First-principles data

[DFT (PBEsol)] ZrLaC (Pmmn, orthorhombic): transverse speed of sound in a polycrystal = 2.192 km/s, elastic Debye temperature = 260.8 K